Q: What does r2SCAN+rVV10 give for NiIrV6 (space group Pm-3)?
A: The electronic density of states near the Fermi level (within about 0.4 eV) is 0.942 states/eV per atom.

Q: What does PBEsol give for Cl replacing Te in In3SbTe2 (space group C2/m) (on 1 of 10 sublattice sites)?
A: The electronic density of states near the Fermi level (within about 0.4 eV) is 0.332 states/eV per atom.

Task: estimate the revTPSS result for Sb replacing Pb in Pb2Ag5O6 (space group P-31m) (on 1 of 4 sublattice sites).
Answer: electronic density of states near the Fermi level (within about 0.4 eV) 0.080 states/eV per atom

Q: What does LDA give for Fe2PdB2 (space group P4/mbm)?
A: The electronic density of states near the Fermi level (within about 0.4 eV) is 0.782 states/eV per atom, the degree of spin polarisation around EF is -28.27 % and the largest atomic spin magnetic moment is 1.841 Bohr magnetons.

Task: estimate the vdW-DF3-opt1 result for Y2PTe (space group R3m).
Answer: electronic density of states near the Fermi level (within about 0.4 eV) 0.443 states/eV per atom

Task: estimate the PBEsol result for In2PtCu3Ce4 (space group Amm2) (remark: doubtful: the average over energy may be far from the value at the Fermi level itself, and can even change the other way).
Answer: electronic density of states near the Fermi level (within about 0.4 eV) 3.658 states/eV per atom

Task: estimate the PBEsol result for a neutral Co vacancy defect (site 1 of 2) in Al4Co3Rh (space group P4/mmm) (32-atom simulation cell) (remark: doubtful).
Answer: electronic density of states near the Fermi level (within about 0.4 eV) 0.447 states/eV per atom, degree of spin polarisation around EF 1.18 % and total magnetic moment per cell 0.479 Bohr magnetons

Task: estimate the HSE06 result for Nb replacing Ta (site 1 of 2) in PbTa3S6 (space group P63/mcm) (on 1 of 12 sublattice sites).
Answer: electronic density of states near the Fermi level (within about 0.4 eV) 0.242 states/eV per atom